First-principles data

With r2SCAN, we obtain for Ba6ZrO8 (space group Fm-3m) (remark: with a line 92% as strong at 284 cm⁻¹) a frequency of the most intense infrared-active mode of 143 1/cm. Calculations on NiTeO3 (space group Pnma) with r2SCAN+U yield a frequency of the most intense infrared-active mode of 599 1/cm, an I_IR of the most intense line of 659 km/mol per formula unit, a summed intensity of all IR-active modes per unit volume of 63.96 km/mol per Å³, a fraction of the total IR intensity in the strongest line of 18 % and a highest Γ-point phonon frequency without LO–TO splitting of 696 1/cm. With r2SCAN, we obtain for phenakite-type MoLi2O4 a frequency of the most intense infrared-active mode of 833 1/cm, an I_IR of the most intense line of 1475 km/mol per formula unit, a summed intensity of all IR-active modes per unit volume of 42.08 km/mol per Å³, a fraction of the total IR intensity in the strongest line of 37 % and a highest Γ-point phonon frequency without LO–TO splitting of 928 1/cm. With r2SCAN, we obtain for rosiaite-type MnSb2O6 a frequency of the most intense infrared-active mode of 520 1/cm, an I_IR of the most intense line of 2515 km/mol per formula unit, a summed intensity of all IR-active modes per unit volume of 52.97 km/mol per Å³, a fraction of the total IR intensity in the strongest line of 43 % and a highest Γ-point phonon frequency without LO–TO splitting of 654 1/cm. Calculations on MoCu2O4 (space group Fddd) with r2SCAN+U yield a frequency of the most intense infrared-active mode of 787 1/cm, an I_IR of the most intense line of 1541 km/mol per formula unit, a summed intensity of all IR-active modes per unit volume of 35.85 km/mol per Å³, a fraction of the total IR intensity in the strongest line of 38 % and a highest Γ-point phonon frequency without LO–TO splitting of 892 1/cm. With r2SCAN+rVV10, we obtain for InZnAgSe3 (space group Cm) (remark: with a line 81% as strong at 189 cm⁻¹) a frequency of the most intense infrared-active mode of 208 1/cm. Calculations on Cu3GdBa2O6 (space group P4/mmm) with r2SCAN+U (remark: with a line 98% as strong at 572 cm⁻¹) yield a frequency of the most intense infrared-active mode of 334 1/cm. With LDA, we obtain for Ga2InTe3 (space group C2/m) (remark: with a line 95% as strong at 136 cm⁻¹) a frequency of the most intense infrared-active mode of 174 1/cm.